Task: estimate the LAK on r2SCAN geometries result for an In atom (neighbours O at 1.97, 2.04, 2.09 and 2.10 Å; nearest metal In at 3.06 Å; 2.56 Å from the defect) at an O vacancy (charge +1; the missing O was bonded to 4 In; nearest metals In at 2.1 Å, In at 2.2 Å, In at 2.6 Å, In at 2.6 Å and In at 3.7 Å) in amorphous phase of In-Ga-Zn-O with 3:1:1 cation stoichiometry (remark: not checked against measurements; a learned potential made the glass; it may ionize in a larger cell; the isotropic part lacks core polarization; this form is never the stable one in HSE06).
Answer: isotropic hyperfine constant A_iso of ¹¹⁵In 92.0 MHz, A_min(¹¹⁵In) (hyperfine principal value of smallest magnitude) 91.0 MHz, A_mid(¹¹⁵In) (hyperfine principal value of intermediate magnitude) 92.0 MHz and ¹¹⁵In hyperfine interaction along the principal axis of strongest coupling 94.0 MHz